First-principles data

Crystal; Space group; System; Theory; Result
Ag2B2SSe3; P1; -; TPSS; median optical excitation energy 4.977 eV
Ba3Se2Po (10-10) surface; P-3m1; 12.3 Å film; optB88-vdW; electron affinity χ 3.09 eV
AuAg6Zn2; -; (110) slab, about 11 Å thick (on the ordered crystal's own axes), with Pd for the outermost Ag; DFT-PBEsol; "mean nearest-neighbor separation 2.609 Å; distance between the outermost atomic planes 10.36 Å; distance from a substituted site to the nearest host atom in the film 2.460 Å"
MgFeF4; C2/c; Cl substituting for F (next to 1 Fe and 2 Mg), 1 in 16; mTASK; "calculated widest gap in the density of states around EF 2.284 eV; calculated energy gap between occupied and unoccupied states 1.882 eV"